Simulation summary

Ge2Si3 [C2/c], (110) surface, 9.3 Å film, hydrogen-capped by r2SCAN -> calculated band gap 1.58 eV